Compound, System, Method, Remark, d(vac–Ga) for the 2 Ga atoms closest to the vacancy [Å], Ga–vacancy separation for the 3rd to 4th closest Ga atoms [Å]
α-Ga2O3, "O vacancy, defect charge of +2", PBEsol, a lower structure may have been missed; this charge state may not be the stable one, 2.22, 2.25
zinc-blende GaAs, "As vacancy, defect charge of +1", HSE06, a lower structure may have been missed; this charge state may not be the stable one, 2.04, 2.89